DFT results

* kieserite-type ZnSeO4·H2O: r2SCAN+rVV10 density 3.99 g/cm³, energy above competing phases -28 meV/atom, cohesive energy 3.69 eV/atom
* NaSn (P4/mmm): phonons alone in r2SCAN, at 300 K mean free path of electrons at 300 K in r2SCAN 5.8 nm
* Ge2TeSe (R3m): an independent-particle absorption spectrum (r2SCAN, shifted to G0W0's gap) absorption coefficient at 1064 nm 4.42 per μm, birefringence at 1064 nm 0.638, refractive index at 1064 nm 6.46, calculated height of the onset of absorption above the band gap 0.17 eV
* FeZn2H6 (Fm-3m): DFT-r2SCAN calculated Kane energy of the transition across the least direct gap 0.01 eV, calculated height of the onset of absorption above the band gap 0.41 eV
* La2Yb (P-3m1): DFT-r2SCAN net magnetic moment 0.02 μB per atom
* Sc2ZrNbN4 (P4/mmm): DFT-r2SCAN volume 11.3 Å³ per atom
* Cs2AgAlI6 (Fm-3m): r2SCAN+rVV10 volume 38.4 Å³ per atom
* LuCuSi (P6_3mc): DFT-r2SCAN density 8.63 g/cm³, cohesive energy 4.99 eV/atom, states at Fermi level 0.171 per eV per atom